Computed values

When InAl3As3Sb(010) surface (Cm, no. 8) (4.2 Å film) is calculated with r2SCAN, the surface energy is 0.56 J/m^2. When As substituting for Se (site 4 of 4) in Ga3Se2S (P3m1) (1 in 12) is calculated with PET-OMat-S (machine-learned potential) (remark: doubtful: it includes the strain energy of another functional's geometry), the substitution energy is 1.56 eV. When CuIrS2(100) surface (P2/m, no. 10) (17.7 Å film) is calculated with r2SCAN, the CBM depth below vacuum is 3.50 eV. When a sheet of InGaTe2 (P-3m1) (1 layer) is calculated with HSE06+D3, the cleavage energy E_cl is 0.17 J/m^2. We ran HSE06 on neutral Si on the Nb site (Si_{Nb}) in NbSi4C5 (I-4m2, no. 119) (50-atom cell, from the pure elements) (remark: doubtful: it includes the strain energy of another functional's geometry) and found that its formation energy is -1.85 eV. We ran r2SCAN on TiV2C(010) surface (Cmcm, no. 63) (13.0 Å film) and found that its surface energy is 2.66 J/m^2. We ran MS0 on a neutral In vacancy (site 1 of 3) in In5AlSb6 (P-4m2) (24-atom cell, from the pure elements) (remark: doubtful: it includes the strain energy of another functional's geometry) and found that its formation energy is 2.70 eV. We ran r2SCAN on Si substituting for P in In3NP2 (Imm2) (1 in 10) and found that its substitution energy is 2.02 eV.